DFT results

Compound & System & Functional & Remark & Ionisation energy E$_I$ on the P+ side [eV] & Ionisation energy at the polarisation's negative face [eV] & E$_{ea}$ (positively polarised face) [eV] & E$_{ea}$ (negatively polarised face) [eV] & Computed band gap E$_g$ (counting any surface states) [eV] \\
\hline
isolated ZrO$_2$(111) slab of 5 cation planes built from the cubic P$\bar{4}$3m phase & at -1.5% biaxial strain, bare, held to its symmetry & r2SCAN+rVV10 & not checked against measurements; keeps its phase only while its symmetry is held; the k-mesh can miss a band edge & 7.18 & 7.25 & 2.96 & 3.03 & 4.22 \\